tetragonal Ba5Sn2Sb (I4/mcm) was studied in r2SCAN, where its mean Bader basin volume (Ba) equals 34.6 Å³, its mean Bader basin volume (Sn) equals 51.4 Å³ and its mean Bader basin volume (Sb) equals 63.1 Å³.
Within r2SCAN+U, VF3 (I41/a) is found to have a mean Bader basin volume (V) of 7.8 Å³ and a mean Bader basin volume (F) of 14.6 Å³.
tetragonal ScTiCu4Zn2 (P4/mmm) was studied in r2SCAN, where its mean Bader basin volume (Sc) equals 10.4 Å³, its mean Bader basin volume (Ti) equals 10.1 Å³, its mean Bader basin volume (Cu) equals 15.2 Å³ and its mean Bader basin volume (Zn) equals 14.2 Å³.
Within r2SCAN, orthorhombic Ba2NiRh2 (Immm) is found to have a mean Bader basin volume (Ba) of 25.8 Å³, a mean Bader basin volume (Ni) of 19.0 Å³ and a mean Bader basin volume (Rh) of 23.4 Å³.
Within r2SCAN+U, monoclinic Rb2WCl2F4 (C2/m) is found to have a mean Bader basin volume (Rb) of 26.7 Å³, a mean Bader basin volume (W) of 11.8 Å³, a mean Bader basin volume (Cl) of 31.7 Å³ and a mean Bader basin volume (F) of 16.8 Å³.
tetragonal Rb5O2Cl (I4/mcm) was studied in r2SCAN+rVV10, where its mean Bader basin volume (Rb) equals 26.7 Å³, its mean Bader basin volume (O) equals 20.1 Å³ and its mean Bader basin volume (Cl) equals 36.7 Å³.
Within r2SCAN, tetragonal MgMnAs (P4/nmm) is found to have a mean Bader basin volume (Mg) of 6.4 Å³, a mean Bader basin volume (Mn) of 14.4 Å³ and a mean Bader basin volume (As) of 31.1 Å³.
monoclinic YBi2InO6 (P2_1/c) was studied in r2SCAN, where its mean Bader basin volume (Y) equals 12.2 Å³, its mean Bader basin volume (Bi) equals 18.1 Å³, its mean Bader basin volume (In) equals 11.7 Å³ and its mean Bader basin volume (O) equals 13.9 Å³.
Sc2CoZn (Cmcm) was studied in r2SCAN, where its mean Bader basin volume (Sc) equals 11.6 Å³, its mean Bader basin volume (Co) equals 22.7 Å³ and its mean Bader basin volume (Zn) equals 22.7 Å³.
Within r2SCAN+rVV10, monoclinic Cs3Tm2BiTe6 (C2/m) is found to have a mean Bader basin volume (Cs) of 39.9 Å³, a mean Bader basin volume (Tm) of 16.9 Å³, a mean Bader basin volume (Bi) of 26.5 Å³ and a mean Bader basin volume (Te) of 47.5 Å³.
Within r2SCAN, trigonal BaSrZnF6 (P-31c) is found to have a mean Bader basin volume (Ba) of 26.8 Å³, a mean Bader basin volume (Sr) of 17.4 Å³, a mean Bader basin volume (Zn) of 8.7 Å³ and a mean Bader basin volume (F) of 17.6 Å³.
Within r2SCAN, orthorhombic NiRh2Ir (Pmmm) is found to have a mean Bader basin volume (Ni) of 10.4 Å³, a mean Bader basin volume (Rh) of 13.6 Å³ and a mean Bader basin volume (Ir) of 15.0 Å³.
Within r2SCAN, orthorhombic ScPtAlSi (Cmc2_1) is found to have a mean Bader basin volume (Sc) of 11.1 Å³, a mean Bader basin volume (Pt) of 27.8 Å³, a mean Bader basin volume (Al) of 7.6 Å³ and a mean Bader basin volume (Si) of 18.6 Å³.
monoclinic TiSnS3 (P2_1/m) was studied in r2SCAN+rVV10, where its mean Bader basin volume (Ti) equals 9.2 Å³, its mean Bader basin volume (Sn) equals 20.2 Å³ and its mean Bader basin volume (S) equals 25.9 Å³.
Within r2SCAN, cubic ErTl (Pm-3m) is found to have a mean Bader basin volume (Er) of 18.9 Å³ and a mean Bader basin volume (Tl) of 33.4 Å³.
Within r2SCAN+rVV10, triclinic C14H15BrN2O (P-1) is found to have a mean Bader basin volume (C) of 9.4 Å³, a mean Bader basin volume (H) of 6.5 Å³, a mean Bader basin volume (O) of 18.4 Å³, a mean Bader basin volume (N) of 11.2 Å³ and a mean Bader basin volume (Br) of 33.5 Å³.
tetragonal Sc5Mg4Ag (P4/mmm) was studied in r2SCAN, where its mean Bader basin volume (Sc) equals 17.0 Å³, its mean Bader basin volume (Mg) equals 26.8 Å³ and its mean Bader basin volume (Ag) equals 33.3 Å³.
trigonal CsInThCl6 (P-31c) was studied in r2SCAN+rVV10, where its mean Bader basin volume (Cs) equals 39.0 Å³, its mean Bader basin volume (In) equals 32.4 Å³, its mean Bader basin volume (Th) equals 20.2 Å³ and its mean Bader basin volume (Cl) equals 36.9 Å³.
rhombohedral ordered Sr0.5Ca0.5Te (R-3m) was studied in r2SCAN+rVV10, where its mean Bader basin volume (Sr) equals 20.3 Å³, its mean Bader basin volume (Ca) equals 15.0 Å³ and its mean Bader basin volume (Te) equals 51.2 Å³.
Within r2SCAN, monoclinic MnNiSi2 (Cm) is found to have a mean Bader basin volume (Mn) of 10.6 Å³, a mean Bader basin volume (Ni) of 11.3 Å³ and a mean Bader basin volume (Si) of 11.2 Å³.
Within r2SCAN, triclinic Y4B3C4 (P-1) is found to have a mean Bader basin volume (Y) of 14.0 Å³, a mean Bader basin volume (B) of 8.3 Å³ and a mean Bader basin volume (C) of 18.1 Å³.
Chevrel-phase Mo3Se4 was studied in r2SCAN, where its mean Bader basin volume (Mo) equals 14.0 Å³ and its mean Bader basin volume (Se) equals 28.3 Å³.
Within r2SCAN+rVV10, triclinic C20H20F6PS12 (P1) is found to have a mean Bader basin volume (C) of 9.9 Å³, a mean Bader basin volume (H) of 6.2 Å³, a mean Bader basin volume (P) of 2.1 Å³, a mean Bader basin volume (S) of 24.0 Å³ and a mean Bader basin volume (F) of 14.4 Å³.
Within r2SCAN+rVV10, trigonal Mn2RhTe6 (P-31m) is found to have a mean Bader basin volume (Mn) of 12.4 Å³, a mean Bader basin volume (Rh) of 17.6 Å³ and a mean Bader basin volume (Te) of 31.4 Å³.
Ta2GaC MAX phase (P6_3/mmc) was studied in r2SCAN, where its mean Bader basin volume (Ta) equals 13.7 Å³, its mean Bader basin volume (Ga) equals 18.3 Å³ and its mean Bader basin volume (C) equals 10.9 Å³.
Within r2SCAN+rVV10, orthorhombic K4Au2BiSb (Amm2) is found to have a mean Bader basin volume (K) of 23.9 Å³, a mean Bader basin volume (Au) of 37.1 Å³, a mean Bader basin volume (Bi) of 50.4 Å³ and a mean Bader basin volume (Sb) of 48.3 Å³.
Within r2SCAN, trigonal LuCuSeS (P3m1) is found to have a mean Bader basin volume (Lu) of 14.1 Å³, a mean Bader basin volume (Cu) of 14.3 Å³, a mean Bader basin volume (Se) of 26.9 Å³ and a mean Bader basin volume (S) of 28.5 Å³.
Within r2SCAN, monoclinic ordered Zr0.5Ti0.5Ni (P2_1/m) is found to have a mean Bader basin volume (Zr) of 14.4 Å³, a mean Bader basin volume (Ti) of 10.6 Å³ and a mean Bader basin volume (Ni) of 17.6 Å³.
Within r2SCAN, La3Pd5 (Cmcm) is found to have a mean Bader basin volume (La) of 21.3 Å³ and a mean Bader basin volume (Pd) of 22.6 Å³.
Within r2SCAN, monoclinic ordered CaHf0.5Ti0.5O3 (P2_1/c) is found to have a mean Bader basin volume (Ca) of 11.5 Å³, a mean Bader basin volume (Hf) of 9.7 Å³, a mean Bader basin volume (Ti) of 6.8 Å³ and a mean Bader basin volume (O) of 13.3 Å³.
Within r2SCAN, triclinic Ag2Al13 (P-1) is found to have a mean Bader basin volume (Ag) of 21.2 Å³ and a mean Bader basin volume (Al) of 15.4 Å³.
Within r2SCAN, orthorhombic ScVFe (Imma) is found to have a mean Bader basin volume (Sc) of 11.6 Å³, a mean Bader basin volume (V) of 16.4 Å³ and a mean Bader basin volume (Fe) of 19.6 Å³.